Computed values

Crystal; Case; Method; Remark; Mo-O bond distance [Å]; Minimum bond distance r_min(Mo–Mo) [Å]; d_max(Mo–Mo) [Å]; Shortest Mo–F bond length to the adsorbate [Å]; Longest surface–adsorbate Mo–F bond [Å]
Mo(110) surface with a 1/2 ML (2×1) oxygen overlayer in threefold sites; "surface Mo atom (bonded to O and 10 Mo, and to 2 F of the adsorbate; 1.1 Å below the adsorbate-free surface's top heavy atom) beside reacted ClF3 (split into Cl (on Mo) and 3 × F (on Mo)), coverage 0.89 per nm²"; r2SCAN+rVV10; other products may be lower; 2.07; 2.66; 3.21; 2.11; 2.14